* TiTaRu4 [F-43m]: DFT-PBEsol (remark: doubtful: it includes the strain energy of another functional's geometry) enthalpy of formation -0.08 eV per atom
* Ni3Sn2Sb2 [C2/m, #12], -1% biaxial strain parallel to (100): DFT-PBEsol lattice parameter a 12.18 Å, cell length b 3.978 Å, c lattice constant 5.256 Å, ρ 8.852 g/cm^3, average nearest-neighbor distance 2.562 Å, shortest bond length from Sb to its first coordination sphere 2.588 Å
* scotlandite (PbSO3), uniaxial [001] strain of -1%: PET-OMat-S (machine-learned potential) strain energy per atom 0.220 meV per atom, stress along the uniaxial loading direction (positive for tension) -0.469 GPa
* Pb2AlNbO6 [P4/mmm, #123]: GLLB-SC calculated band-gap energy 2.11 eV
* Ta2Nb3C2N3 [Amm2, #38], (001) biaxial strain, ε∥ = +3.6%, ε⊥ = 0: DFT-r2SCAN near-Fermi-level density of states (DOS, window half-width ≈ 0.2 eV) 0.528 states/eV per atom, strain energy per atom 66.33 meV per atom, half-trace of the in-plane stress tensor (compression negative) 24.72 GPa
* GeS, 2D sheet, +1.5% in-plane biaxial strain: HSE06@PBE VBM depth below vacuum 5.63 eV
* WMoO4 [P-6m2], -2% biaxial strain in the (0001) plane: PBE+D3(BJ) (remark: without LO-TO splitting) highest phonon wavenumber at q = 0 (without LO–TO splitting) 749 1/cm
* SiO2 [Pccn, #56], +2% biaxial strain parallel to (100): DFT-r2SCAN electron band mass 0.52 m0; vs measured: SiO2 (amorphous): electron mass = 0.5 m_e (film, tunnelling effective mass, thermally grown thin oxide, Fowler-Nordheim tunnelling)
* ZnAl2CSi [P3m1, #156], at p = 3 GPa: DFT-r2SCAN near-Fermi-level density of states (DOS, window half-width ≈ 0.2 eV) 0.157 states/eV per atom
* Ge3SiO8 [P2], +4.5% uniaxial strain along [100], other dimensions held: mBJ calculated band-gap energy 3.31 eV
* CuRuPCl [Pmm2, #25]: DFT (LDA) near-Fermi-level density of states (DOS, window half-width ≈ 0.4 eV) 0.683 states/eV per atom
* VSSe, 2D sheet: DFT-PBE enthalpy of formation -0.79 eV per atom